HSE06 hybrid DFT run on triclinic C14H10CuN2O11Sr (P-1) finished: calculated electronic band gap = 3.37 eV
r2SCAN meta-GGA run on Li3CuB3O7 (P-1) finished: calculated electronic band gap = 2.07 eV
HSE06 hybrid DFT run on MgAl2(PO4)3 (Cc) finished: calculated electronic band gap = 0.11 eV
r2SCAN+U run on trigonal CsSrUCl6 (P-31c) finished: calculated electronic band gap = 2.59 eV
HSE06 hybrid DFT run on perovskite KCoF3 (Pm-3m) finished: calculated electronic band gap = 5.07 eV
r2SCAN+U run on monoclinic Mn5Cr3O16 (Cm) finished: calculated electronic band gap = 0.41 eV
HSE06 hybrid DFT run on RbLiNp2Se4 (Cmcm) finished: calculated electronic band gap = 0.94 eV
HSE06 hybrid DFT run on orthorhombic Cu2O (Cmcm) finished: calculated electronic band gap = 1.90 eV [measured: Cu2O (phase not stated): band gap = 2.0 eV (direct, p-type, approximate value)]
HSE06 hybrid DFT run on monoclinic Sc2Te3 (C2/c) finished: calculated electronic band gap = 0.51 eV
HSE06 hybrid DFT run on Rb4NaCd3F12 (Im-3m) finished: calculated electronic band gap = 0.00 eV
r2SCAN meta-GGA run on monoclinic La3CoIn (C2/m) finished: calculated electronic band gap = 0.00 eV
HSE06 hybrid DFT run on orthorhombic Ca(ClO2)2 (Ccce) finished: calculated electronic band gap = 4.23 eV
r2SCAN meta-GGA run on La6Ag3N (P21/c) finished: calculated electronic band gap = 0.00 eV
r2SCAN meta-GGA run on orthorhombic La2Co2Sn (Cmmm) finished: calculated electronic band gap = 0.00 eV
HSE06 hybrid DFT run on triclinic Li7P3S11 (P-1) finished: calculated electronic band gap = 3.71 eV
HSE06 hybrid DFT run on cubic HfCrFeAl (F-43m) finished: calculated electronic band gap = 1.23 eV
r2SCAN+U run on monoclinic Ra2UAmO6 (C2/m) finished: calculated electronic band gap = 0.58 eV
HSE06 hybrid DFT run on TlCdZrF7 (Cmcm) finished: calculated electronic band gap = 6.40 eV
HSE06 hybrid DFT run on tetragonal CdPa2NpO8 (I-4m2) finished: calculated electronic band gap = 3.34 eV
HSE06 hybrid DFT run on KMnOsO6 (P312) finished: calculated electronic band gap = 1.72 eV
HSE06 hybrid DFT run on orthorhombic Ga2GeSe4 (Cccm) finished: calculated electronic band gap = 2.06 eV
r2SCAN+rVV10 run on orthorhombic K2SrMgSb2 (Pmc21) finished: calculated electronic band gap = 1.16 eV
r2SCAN meta-GGA run on Li3GaF6 (C2/c) finished: calculated electronic band gap = 7.62 eV
HSE06 hybrid DFT run on BaUZrO6 (P-31c) finished: calculated electronic band gap = 4.10 eV
GW (G0W0 from r2SCAN) run on trigonal Ge3SiO8 (P3221) finished: calculated electronic band gap = 7.32 eV
HSE06 hybrid DFT run on tetragonal Ra3Hf2O7 (I4/mmm) finished: calculated electronic band gap = 5.15 eV
HSE06 hybrid DFT run on orthorhombic Ag2Ni2O5 (Fmmm) finished: calculated electronic band gap = 0.00 eV
r2SCAN meta-GGA run on orthorhombic Ce2BiCuS5 (Pnma) finished: calculated electronic band gap = 0.73 eV
r2SCAN meta-GGA run on monoclinic Cs6Au5I (C2/m) finished: calculated electronic band gap = 2.83 eV
r2SCAN meta-GGA run on orthorhombic BaZr5N7 (Cmcm) finished: calculated electronic band gap = 0.00 eV
HSE06 hybrid DFT run on Rb2SeOF4 (Cmcm) finished: calculated electronic band gap = 6.81 eV
r2SCAN meta-GGA run on A15 Mo finished: calculated electronic band gap = 0.00 eV [measured: Mo (Im-3m): band gap = 0 eV (a metal, no gap)]